First-principles data

HSE06 ΔSCF on r2SCAN+rVV10 geometries run on hydroxylated monoclinic HfO2 (-111) facet with 2.3 terminal OH and 2.3 μ-OH groups per nm², surface Hf atom (bonded to 5 O, and to C of the adsorbate; 1.8 Å below the adsorbate-free surface's top heavy atom) beside intact adsorbed CF2, areal coverage of 0.76 per square nanometer (remark: its lab check passed, but had no case like this; at best metastable, as a reacted form is lower; a bond of the surface opens; less sure for a transition metal in a compound) finished: Hf 4f7/2 BE shift from the substrate signal = -0.04 eV